{"formula": "Sc2TiP3", "sg": "C2/m, monoclinic", "xc": "r2SCAN", "bulk modulus K [GPa]": 115}
{"formula": "cubic germanium telluride", "sg": "Fm-3m, cubic", "xc": "r²SCAN+rVV10", "bulk modulus K [GPa]": 54, "measured": "GeTe (R3m): bulk modulus 49.9 GPa"}
{"formula": "CaMgTi2O6", "sg": "C2/c", "xc": "r2SCAN", "bulk modulus K [GPa]": 80}
{"formula": "BiIrO4", "sg": "C2/c, monoclinic", "xc": "r2SCAN", "bulk modulus K [GPa]": 109}
{"formula": "RhInGa2", "sg": "Cmcm, orthorhombic", "xc": "r2SCAN", "bulk modulus K [GPa]": 107}
{"formula": "UB2C", "sg": "R-3m, rhombohedral", "xc": "r2SCAN", "bulk modulus K [GPa]": 179}
{"formula": "L12 YIn3", "xc": "r2SCAN", "bulk modulus K [GPa]": 61}
{"formula": "Mn2(BO3)F", "sg": "Pnma, orthorhombic", "xc": "r²SCAN+U", "bulk modulus K [GPa]": 118}
{"formula": "La2NiGe2", "sg": "C2/m, monoclinic", "xc": "r2SCAN", "bulk modulus K [GPa]": 68}
{"formula": "Pd3B", "sg": "P6322", "xc": "r2SCAN", "bulk modulus K [GPa]": 185}
{"formula": "CrIr2Al8", "sg": "Immm", "xc": "r2SCAN", "bulk modulus K [GPa]": 145}
{"formula": "Y3Zn4Sn2", "sg": "C2/m, monoclinic", "xc": "r2SCAN", "bulk modulus K [GPa]": 72}
{"formula": "BaLaIn2Sn2", "sg": "P-3m1, trigonal", "xc": "r2SCAN", "bulk modulus K [GPa]": 42}
{"formula": "V5S8", "sg": "P312", "xc": "r²SCAN+rVV10", "bulk modulus K [GPa]": 68}
{"formula": "orthorhombic copper germanate", "xc": "r²SCAN+rVV10", "bulk modulus K [GPa]": 64, "measured": "bulk modulus 40 GPa"}
{"formula": "Cu2MgSi4O12", "sg": "P-1, triclinic", "xc": "r2SCAN", "bulk modulus K [GPa]": 94}